| crystal | space group | functional | result |
|---|---|---|---|
| CdHg3I2Br6 | Pmm2, no. 25 | PBE+D3(BJ) | theoretical density 5.694 g/cc; average nearest-neighbor distance 2.689 Å; unit-cell edge length a 4.247 Å; lattice constant b 8.457 Å; length of lattice vector c 11.75 Å; average distance between I and its 2 nearest neighbours 2.794 Å |
| Zn4SO3 | Pm-3m, no. 221 | DFT (PBEsol) | theoretical density 6.281 g/cc; average nearest-neighbor distance 2.243 Å; unit-cell edge length a 4.486 Å; average distance between O and its 6 nearest neighbours 2.243 Å; average distance between S and its 6 nearest neighbours 2.243 Å |
| TaSbO5 | Cc, no. 9 | DFT (PBE) | theoretical density 7.415 g/cc; average nearest-neighbor distance 1.943 Å; unit-cell edge length a 13.07 Å; lattice constant b 4.882 Å; length of lattice vector c 5.515 Å; conventional-cell β 103.1 degrees |
| Ta2NbC3 | C2/m | DFT (r2SCAN) | theoretical density 12.14 g/cc; average nearest-neighbor distance 2.223 Å; unit-cell edge length a 13.79 Å; lattice constant b 3.162 Å; length of lattice vector c 6.327 Å; conventional-cell β 103.3 degrees |
| ZnInAlO4 | Imma, no. 74 | DFT (r2SCAN) | theoretical density 5.797 g/cc; average nearest-neighbor distance 1.971 Å; unit-cell edge length a 5.907 Å; lattice constant b 6.127 Å; length of lattice vector c 8.585 Å; average distance between Zn and its 4 nearest neighbours 2.015 Å |
| ZrTi3GaAl3 | Pm, no. 6 | DFT (PBE) | theoretical density 4.730 g/cc; average nearest-neighbor distance 2.817 Å; unit-cell edge length a 5.754 Å; lattice constant b 2.889 Å; length of lattice vector c 8.140 Å; conventional-cell β 90.03 degrees |
| Cs3CuS | P63/mmc | DFT (PBEsol) | theoretical density 3.242 g/cc; average nearest-neighbor distance 3.407 Å; unit-cell edge length a 8.350 Å; length of lattice vector c 8.386 Å; average distance between S and its 6 nearest neighbours 3.215 Å |
| NaLiAg2In4S8 | C2, no. 5 | DFT (PBEsol) | theoretical density 4.133 g/cc; average nearest-neighbor distance 2.481 Å; unit-cell edge length a 8.311 Å; lattice constant b 11.17 Å; length of lattice vector c 8.320 Å; conventional-cell β 90.03 degrees |